Computed values

According to r2SCAN+rVV10, rhombohedral Ca₆N₂Te₃ (space group R3̄c, no. 167) (absolute temperature 600 K) has a third-order anharmonic force in classically sampled thermal configurations as a percent of the harmonic force of 22, a percentage of the inverse lifetime of heat-carrying phonons due to four-phonon collisions of 10 and a wave-like tunneling share of κ_L in percent of 22.